DFT results

With DFT-PBEsol, we obtain for platinum substituting for molybdenum (Pt_Mo) in MoAl5 in R-3c (1 in every 8 substituted) a density of states within about 0.4 eV of the Fermi level of 0.314 states/eV per atom. Calculations on Sc2SeS in P6_3/mmc with DFT (LDA) yield a density of states within about 0.4 eV of the Fermi level of 0.419 states/eV per atom. Calculations on platinum substituting for nickel (Pt_Ni) in NiGe in P4/nmm (1 in every 16 substituted) with rVV10 yield a density of states within about 0.4 eV of the Fermi level of 0.345 states/eV per atom. With HSEsol, we obtain for neutral antisite indium on the copper sublattice (In_Cu) in AgCu4In in F-43m (24-atom supercell) a density of states within about 0.4 eV of the Fermi level of 0.282 states/eV per atom. With DFT-HSE06, we obtain for a neutral scandium vacancy (V_Sc) (next to 1 As, 2 Se and 3 Te) in Sc6As2Te3Se in C2/m (36-atom supercell) a density of states within about 0.4 eV of the Fermi level of 0.367 states/eV per atom. Calculations on Pt2SSe3 in P3m1 with r2SCAN+D3(BJ) (remark: doubtful: the average over energy may be far from the value at the Fermi level itself, and can even change the other way) yield a density of states within about 0.4 eV of the Fermi level of 0.164 states/eV per atom. Calculations on Hf3Se2Te4 in P3m1 with HSE06+D3(BJ) (remark: doubtful) yield a density of states within about 0.4 eV of the Fermi level of 0.109 states/eV per atom. With DFT-HSE06, we obtain for AgAu3Sn in C2/c a density of states within about 0.4 eV of the Fermi level of 0.236 states/eV per atom. Calculations on a neutral nitrogen vacancy (V_N) (site 2 of 3) in Ti3Hf2C2N3 in Imm2 (50-atom supercell) with DFT-HSE06 yield a density of states within about 0.4 eV of the Fermi level of 0.265 states/eV per atom. Calculations on ZrPdZn11 in P-1 with DFT-r2SCAN yield a density of states within about 0.4 eV of the Fermi level of 0.288 states/eV per atom. Calculations on Ag substituting for Rh in NbRh in P4/mmm (1 in 16) with DFT-r2SCAN yield a density of states within about 0.4 eV of the Fermi level of 0.796 states/eV per atom. Calculations on Y2HfN3 in I4/mmm with r2SCAN+D3(BJ)-ATM+SOC yield a density of states within about 0.4 eV of the Fermi level of 0.173 states/eV per atom. With HISS, we obtain for Mg2Rh2Al in P4/mbm a density of states within about 0.4 eV of the Fermi level of 0.198 states/eV per atom. Calculations on Au2ZnGa2 in P6_3/mmc with DFT-HSE06 yield a density of states within about 0.4 eV of the Fermi level of 0.320 states/eV per atom. With DFT-HSE06, we obtain for a neutral germanium vacancy (V_Ge) in CuGeAsTe in R3m (28-atom supercell) a density of states within about 0.4 eV of the Fermi level of 0.300 states/eV per atom. Calculations on lead substituting for silicon (Pb_Si) (site 2 of 3) in a sheet of Ge2Si3C5 (1 in every 12 substituted) with DFT-HSE06 (remark: doubtful: this method may have relaxed the cell to another structure than the given one) yield a density of states within about 0.4 eV of the Fermi level of 0.080 states/eV per atom. Calculations on a neutral phosphorus vacancy (V_P) in Y8GaP3Se4 in R-3m (32-atom supercell) with DFT-r2SCAN yield a density of states within about 0.4 eV of the Fermi level of 0.328 states/eV per atom. Calculations on BaGa2Si2 in Cmcm with vdW-DF-cx yield a density of states within about 0.4 eV of the Fermi level of 0.195 states/eV per atom. With r2SCAN+rVV10, we obtain for gold substituting for palladium (Au_Pd) (site 1 of 2) in Pd2In in Pnma (1 in every 16 substituted) a density of states within about 0.4 eV of the Fermi level of 0.349 states/eV per atom. Calculations on palladium substituting for cobalt (Pd_Co) in Mn6IrCo in P-6m2 (1 in every 6 substituted) with HISS (remark: doubtful: the cell isn't fully relaxed) yield a density of states within about 0.4 eV of the Fermi level of 0.471 states/eV per atom. Calculations on a neutral S-on-Ge antisite in Sc6Ge2PS3 in C2/m (36-atom cell) with DFT-PBEsol yield a density of states within about 0.4 eV of the Fermi level of 0.312 states/eV per atom. Calculations on gallium substituting for arsenic (Ga_As) (9-fold site) in HfMoAs in P31m (1 in every 9 substituted) with DFT-r2SCAN yield a density of states within about 0.4 eV of the Fermi level of 0.558 states/eV per atom. With DFT-r2SCAN, we obtain for As substituting for Sn in AuAgSn4 in C2/m (1 in 16) a density of states within about 0.4 eV of the Fermi level of 0.395 states/eV per atom. With DFT-HSE06, we obtain for Ag3Cu2Al5 in Cm a density of states within about 0.4 eV of the Fermi level of 0.217 states/eV per atom.